First-principles data

crystal  space group  case  functional  average nearest-neighbour interatomic distance [Å]  extent of the slab's atomic coordinates along the surface normal [Å]  shortest interatomic distance d_min [Å]
(100)-oriented NiCoSi2 surface  P21  8.8 Å thick layer  DFT (PBEsol)  2.246  7.833  2.188